Simulation summary

Gd2MoO2 [I4/mmm, No. 139], on the lattice of Gd2BiO2 / GGA-PBEsol / density of states within about 0.2 eV of the Fermi level: 0.925 states/eV per atom / spin polarisation near the Fermi level: -77.40 % / largest spin moment on one atom: 6.787 μB
Sr8AuN4 [R-3m, No. 166] / DFT-LDA / density of states within about 0.4 eV of the Fermi level: 0.266 states/eV per atom
BaNiSn2 [Cmcm, No. 63] / HSE (remark: without LO-TO splitting) / top optical phonon: 191 cm-1
Hf3Ge2 [P4/mbm, No. 127], at 2.5 GPa / PET-OMAD-S (machine-learned potential) / volume: 18.0 Å³/atom